crystal	space group	case	functional	result	experiment
FeCo2PdN	P4/mmm	+3.38% shear strain between [110] and [001]	optB86b-vdW	magnetization M 1.19 Bohr magnetons per atom	-
tetragonal dimanganese arsenide	P4/nmm, #129	-	MS-B86bl	density of states within about 0.2 eV of the Fermi energy 0.530 states/eV per atom; spin polarization around the Fermi energy -19.73 %; largest on-site spin moment 3.286 μB	ordered moment = 3.7 μB (Cu2Sb (C38) type, for Mn, 298 K, A site, neutron diffraction)